When VZrN2 (P4/mmm) is calculated with r²SCAN, the density of states within about 0.2 eV of the Fermi level is 0.410 states/eV per atom and the mean Fermi velocity is 4.362 10⁵ m/s.
We ran LAK on Sn2CoMn (Fm-3m) (remark: not the ground state) and found that its magnetic moment is 1.08 μB per atom.
We ran r²SCAN on In2Cu (Fm-3m) (in the AuIn2 lattice) (remark: without LO-TO splitting) and found that its highest zone-center phonon is 110 cm⁻¹.
When CdMn3Te4 (P-3m1) (+3% uniaxial strain along [11-20], other dimensions held) is calculated with PBE (remark: not the ground state), the density of states within about 0.2 eV of the Fermi level is 0.554 states/eV per atom, the spin polarisation near the Fermi level is 24.28 %, the largest spin moment on one atom is 4.024 μB, the energy relative to the unstrained cell is 4.407 meV/atom and the uniaxial stress, positive in tension is 2.017 GPa.